DFT results

Measurements on Gd2O3 (C-type cubic (bixbyite), Ia-3) find a formation enthalpy of -1830 kJ/mol (298 K). Within DFT (PBEsol), Gd2O3 (P-4m2) is found to have a ΔE_f of -3.33 eV/atom.